HfSiC2 (P3m1, No. 156), Ga on the Si site (site 3 of 3), substituted fraction x = 1/9 by PBEsol => substitution energy 1.92 eV
alpha-lithium metagallate (R-3m, No. 166), N on the O site, substituted fraction x = 1/14 by WC (remark: doubtful: it includes the strain energy of another functional's geometry) => substitution energy 5.12 eV